Calculated properties

| Compound | System | Method | Remark | Nuclear quadrupole coupling constant C_Q of ¹⁷O [MHz] |
|---|---|---|---|---|
| reduced-density amorphous InGaZnO₄ (ρ = 5.53 g cm⁻³) | O atom (bonded to 1 Ga and 3 Zn; 3.75 Å from the defect) at interstitial H (charge -1; as a hydroxyl; nearest metals Ga at 2.4 Å, Zn at 2.5 Å, In at 3.1 Å, Ga at 3.4 Å and Zn at 3.6 Å) | HSE06 on r2SCAN geometries | such values missed their lab check; a learned potential made the glass; metals trap two of the electrons, and in HSE06 such forms are almost never as stable as charge +1; includes a lasting rearrangement of the glass | -2.37 |